DFT results

ωB97M-V/SMD//B3LYP-D4 gives the aqueous oxidation of the Si-H bond of Si(OSiH3)(SiH3)(OH)-H (a cluster model of silicon with oxygen) by H2O2 (3 further explicit waters, etchant at 1 mol/L, multistep oxidation) (remark: this method missed its lab check; in ωB97M-V/SMD it lies below a neighboring minimum, so is no barrier from that side) a Gibbs energy of the first transition state relative to the separated reactants (Si-O forms and H transfer, 25 °C) of 58.6 kJ/mol.

r2SCAN-D4/SMD//B3LYP-D4 predicts that the cleavage of the Ge–H bond in the Ge(GeH3)2(SiH3)–H cluster model of SiGe by OH⁻ in aqueous solution (3 extra explicit H2O, [etchant] = 1 M, direct route, no adduct) (remark: this method missed its lab check; no saddle was found, so a constrained structure stands in for it) has a Gibbs energy of the first transition state relative to the separated reactants (Ge-O forms and Ge-H breaks, 25 °C) of 123.1 kJ/mol.

LC-ωPBE-D3(BJ)/SMD//B3LYP-D4 predicts that the aqueous cleavage of the As-O bond of As(OH)2-OAs(OH)2 (a cluster model of the native oxide of a III-V compound of As) by F⁻ (3 further explicit waters, etchant at 1 mol/L, associative path) (remark: this method missed its lab check; the vibrations don't confirm a saddle) has a Gibbs energy of the first transition state relative to the separated reactants (As-F forms, 25 °C) of 61.1 kJ/mol.

LC-ωPBE-D3(BJ)/SMD//B3LYP-D4 predicts that aqueous-phase rupture of the Ge–N linkage in Ge(OH)3-NH2, a molecular model of surface-oxidised germanium nitride, by HF together with H3O⁺ (3 more waters included explicitly, 1 mol dm⁻³ etchant with its components already associated, proceeds associatively) (remark: this method missed its lab check; in ωB97M-V/SMD it lies below a neighboring minimum, so is no barrier from that side) has a Gibbs energy of the first transition state relative to the separated reactants (Ge-F forms and H transfer, 25 °C) of -11.5 kJ/mol.

ωB97M-V/SMD//B3LYP-D4 predicts that the cleavage of the Ge–Ge bond in the Ge cluster model GeH2(OH)-GeH3 by aqueous HF2⁻ (3 extra explicit H2O, [etchant] = 1 M, direct route, no adduct) (remark: this method missed its lab check; the vibrations don't confirm a saddle) has a Gibbs energy of the first transition state relative to the separated reactants (Ge-F forms and Ge-Ge breaks, 25 °C) of 122.4 kJ/mol.

DLPNO-CCSD(T)/CBS//B3LYP-D4 plus ωB97M-V/SMD solvation gives Si-Si scission by H2O(l) (Si model cluster: Si(SiH3)2F-SiH3) (microsolvated by 3 additional waters, in pure water, associative channel) (remark: this method missed its lab check; in ωB97M-V/SMD it lies below a neighboring minimum, so is no barrier from that side) a Gibbs energy of the first transition state relative to the separated reactants (Si-O forms and 2 H transfers, 25 °C) of 93.0 kJ/mol.

LC-ωPBE-D3(BJ)/SMD//B3LYP-D4 predicts that the aqueous cleavage of the Si-O bond of Si(OSi(OH)3)(OH)2-OSi(OH)3 (a cluster model of SiO2) by water (microsolvated by 3 additional waters, in pure water, associative channel) (remark: this method missed its lab check; in ωB97M-V/SMD it lies below a neighboring minimum, so is no barrier from that side) has a Gibbs energy of the first transition state relative to the separated reactants (Si-O forms and 2 H transfers, 25 °C) of 68.7 kJ/mol and a Gibbs energy of the second transition state relative to the separated reactants (H transfer, 25 °C) of 70.2 kJ/mol.

DLPNO-CCSD(T)/CBS//B3LYP-D4 plus ωB97M-V/SMD solvation gives the aqueous cleavage of the Si-H bond of SiHF2-H by HF2⁻ (3 further explicit waters, etchant at 1 mol/L, associative path) (remark: this method missed its lab check; no saddle was found, so a constrained structure stands in for it; in ωB97M-V/SMD it lies below a neighboring minimum, so is no barrier from that side) a Gibbs energy of the first transition state relative to the separated reactants (Si-F forms, 25 °C) of 27.2 kJ/mol.

r2SCAN-D4/SMD//B3LYP-D4 predicts that the aqueous cleavage of the Si-Si bond of SiF3-SiH3 (a cluster model of silicon) by OH⁻ (3 further explicit waters, etchant at 1 mol/L, associative path) (remark: this method missed its lab check; no saddle was found, so a constrained structure stands in for it) has a Gibbs energy of the first transition state relative to the separated reactants (Si-O forms, 25 °C) of 37.4 kJ/mol.

ωB97M-V/C-PCM//B3LYP-D4 predicts that the aqueous cleavage of the Si-Br bond of Si(SiH3)3-Br (a cluster model of silicon after a halogen's etch) by water (helped by F⁻) (extra explicit waters: 3, etchant: 1 M, mechanism: associative) (remark: this method missed its lab check; no saddle was found, so a constrained structure stands in for it; in ωB97M-V/SMD it lies below a neighboring minimum, so is no barrier from that side) has a Gibbs energy of the first transition state relative to the separated reactants (Si-O forms, 25 °C) of 32.1 kJ/mol.

ωB97M-V/C-PCM//B3LYP-D4 gives aqueous-phase oxidation by peroxyacetic acid of the Si-Si bond in silicon modeled as a SiH2(OH)-SiH3 cluster (3 more waters included explicitly, 1 mol dm⁻³ etchant, oxidation proceeds stepwise) (remark: this method missed its lab check; in ωB97M-V/SMD it lies below a neighboring minimum, so is no barrier from that side) a Gibbs energy of the first transition state relative to the separated reactants (Si-O forms and 2 H transfers, 25 °C) of 77.2 kJ/mol.

PBE0-D3(BJ)/SMD//B3LYP-D4 gives aqueous peracetic acid oxidation of the Si-Ge bond in a Si(OSiH3)3-GeH3 cluster representing SiGe with a native oxide layer (3 more waters included explicitly, 1 mol dm⁻³ etchant, oxidation proceeds stepwise) (remark: this method missed its lab check; in ωB97M-V/SMD it lies below a neighboring minimum, so is no barrier from that side) a Gibbs energy of the first transition state relative to the separated reactants (Si-O forms and H transfer, 25 °C) of 67.4 kJ/mol.

ωB97M-V/C-PCM//B3LYP-D4 gives the aqueous Si(GeH3)2F-GeH3 + F⁻ reaction (Si–Ge cleavage, SiGe cluster model) (extra explicit waters: 3, etchant: 1 M, mechanism: associative) (remark: this method missed its lab check; no saddle was found, so a constrained structure stands in for it; in ωB97M-V/SMD it lies below a neighboring minimum, so is no barrier from that side) a Gibbs energy of the first transition state relative to the separated reactants (Si-F forms, 25 °C) of 40.8 kJ/mol and a Gibbs energy of the third transition state relative to the separated reactants (Si-O forms, 25 °C) of 38.7 kJ/mol.

PBE0-D3(BJ)/SMD//B3LYP-D4 predicts that Si-Si scission by H2O(l) (Si model cluster: SiH2F-SiH3) (microsolvated by 3 additional waters, in pure water, associative channel) (remark: this method missed its lab check; in ωB97M-V/SMD it lies below a neighboring minimum, so is no barrier from that side) has a Gibbs energy of the first transition state relative to the separated reactants (Si-O forms and 2 H transfers, 25 °C) of 54.6 kJ/mol.

ωB97M-V/C-PCM//B3LYP-D4 predicts that the aqueous oxidation of the Si-H bond of Si(OSiH3)3-H (a cluster model of silicon's native oxide) by H2O2 (3 more waters included explicitly, 1 mol dm⁻³ etchant, oxidation proceeds stepwise) (remark: this method missed its lab check; in ωB97M-V/SMD it lies below a neighboring minimum, so is no barrier from that side) has a Gibbs energy of the first transition state relative to the separated reactants (Si-O forms and 2 H transfers, 25 °C) of 87.7 kJ/mol.

LC-ωPBE-D3(BJ)/SMD//B3LYP-D4 gives the aqueous Si(OH)3-SiH3 + H2O reaction assisted by HF (Si–Si cleavage in a cluster model of silicon) (extra explicit waters: 3, etchant: 1 M, mechanism: associative) (remark: this method missed its lab check; in ωB97M-V/SMD it lies below a neighboring minimum, so is no barrier from that side) a Gibbs energy of the first transition state relative to the separated reactants (Si-O forms, 25 °C) of 73.6 kJ/mol.